{"formula": "Ta6VRu", "sg": "#139", "case": "Fe_Ru, 1 of 4 replaced", "xc": "HSE06", "substitutional energy [eV]": 2.46}
{"formula": "ScInS3", "sg": "#9", "case": "P_S (next to 2 In and 1 Sc), 1 of 18 replaced", "xc": "HSE06+D3(BJ)", "substitutional energy [eV]": 2.82}
{"formula": "Sn2GeS2Se4", "sg": "#156", "case": "Ga_Sn (next to 3 S and 3 Se), 1 of 8 replaced", "xc": "MS1", "remark": "doubtful: it includes the strain energy of another functional's geometry", "substitutional energy [eV]": 0.63}
{"formula": "Cu2GeSe3", "sg": "#157", "case": "Si_Ge, 1 of 6 replaced", "xc": "HSE06", "substitutional energy [eV]": -0.32}
{"formula": "Mg3Cd3Se5Te", "sg": "P3m1", "case": "As substituting for Se (site 5 of 5), 1 in 20", "xc": "r2SCAN", "substitutional energy [eV]": 2.97}
{"formula": "Mo3Al2C", "sg": "P4132", "case": "Ge substituting for C, 1 in 4", "xc": "HSE06", "remark": "doubtful: it includes the strain energy of another functional's geometry", "substitutional energy [eV]": 1.79}
{"formula": "ferroelectric LiNbO3", "sg": "R3c", "case": "Pd substituting for Li, 1 in 14", "xc": "PBEsol", "substitutional energy [eV]": 5.35}
{"formula": "Nb2O2F3", "sg": "#15", "case": "S_O, 1 of 8 replaced", "xc": "SOGGA", "remark": "doubtful: it includes the strain energy of another functional's geometry", "substitutional energy [eV]": 3.51}